First-principles data

r2SCAN gives TaPtAl (110) (F-43m) (14.9 Å thick layer) an average nearest-neighbour interatomic distance of 2.566 angstrom, a slab thickness d between the centres of the outermost atoms of 12.76 angstrom and a shortest interatomic distance of 2.461 angstrom.
LDA (VWN) gives a (001)-oriented film of Pt4NiCu4 (thickness: approx. 7 Å, indexing: ordered cell, substitution: Ag for outermost Cu) a density of electronic states g(E) within roughly 0.2 eV on either side of the Fermi level of 1.005 states/eV per atom.
HSE06 gives Cd on the Pd site (next to 8 Pd and 4 Ta) in TaPd6Bi (P4/mmm) (1 out of 24) a density of electronic states g(E) within roughly 0.4 eV on either side of the Fermi level of 0.479 states/eV per atom.
HISS predicts that ScNb2Si2 (100) (P4/mbm) (13.7 Å thick layer) has a computed bandgap of 0.00 eV.
LDA predicts that In substituting for Ga (site 3 of 3) in GaAlP2 (C2) (1 in 9) (remark: doubtful: it includes the strain energy of another functional's geometry) has a substitutional energy of 0.43 eV.
r2SCAN gives Mg5Se4Te (100) (I-4m2) (8.6 Å thick layer) a γ_surf of 0.48 J/m^2.
HSE03 predicts that Sr2Pd5Au5 (Pmmm) has a density of electronic states g(E) within roughly 0.4 eV on either side of the Fermi level of 0.291 states/eV per atom.
r2SCAN gives a (100) film of BaZrN2 (about 10 Å thick, with Ca for the outermost Ba) a computed minimum direct energy gap of 1.750 eV.
SevenNet-l3i5 (machine-learned potential) predicts that Se on the N site in pyrite-type GeN2 (Pa-3) (1 out of 16) has a substitutional energy of 3.06 eV.
LDA gives Ag3Cu2 (P4mm) a computed bandgap of 0.00 eV.
HSE06 predicts that RbAgPtF6 (P312) has a computed widest DOS gap near the Fermi level E_F of 4.254 eV and a computed E_gap (HOMO-LUMO) of 4.254 eV.
SevenNet-l3i5 (machine-learned potential) predicts that InGa2AlO6 (11-20) (R-3) (5.2 Å thick layer) has a γ_surf of 0.98 J/m^2.
SevenNet-0 (machine-learned potential) predicts that Y3LuSc4In4O2 (Amm2) has a cell volume per atom of 22.8 Å³ per atom.
Experiment gives Cu3SbSe4 (sphalerite) a density of 6 g/cm³ (experimental). r2SCAN predicts that Cu3SbSe4 (Pmm2) has a lattice constant a of 3.998 angstrom, a unit-cell edge length b of 8.109 angstrom, a length of lattice vector c of 5.641 angstrom, a ρ_calc of 5.705 g/cm^3, an average nearest-neighbour interatomic distance of 2.415 angstrom and an average distance between Sb and its 4 nearest neighbours of 2.698 angstrom.
mBEEF predicts that Ga2GeS (I-42d) has an average electron effective mass of 0.08 m0.
HSE06 predicts that a neutral Zn vacancy defect (site 2 of 4) in Mg3Zn8Sn (P3m1) (36-atom supercell, referenced to the pure elements) (remark: doubtful: it includes the strain energy of another functional's geometry) has a defect formation energy of 0.19 eV.